DFT results

PBEsol run on Zn2SSe [Pmc21, orthorhombic], (010) surface plane, t_film = 20.5 Å finished: VBM depth below vacuum = 5.8 eV